Computed values

RbAgO2 [Cmcm] by r²SCAN => mean atomic volume 21 Å³ per atom
K3P11 [Pbcn] by HSE06 => heat of formation -0.4 eV/atom